Computed values

AsIn2Ni4SbTi4 (space group I-4) by DFT-PBEsol (remark: doubtful) -> electron band mass 0.63 mₑ